Simulation summary

Calculations on fluorine-assisted abstraction SiH<sub>4</sub>* + F* → SiH<sub>3</sub>* + HF* on Mo(321) precovered with 10.8 F per nm² (in-plane cell area 1.11 nm²) with optB88-vdW//rev-vdW-DF2 (remark: not checked against measurements; the layer rearranges into a higher form than its reference, and a lower one may exist; an adsorbed state may be short-lived; it may split as it lands) yield a reaction energy (each species adsorbed separately) of 0.39 eV.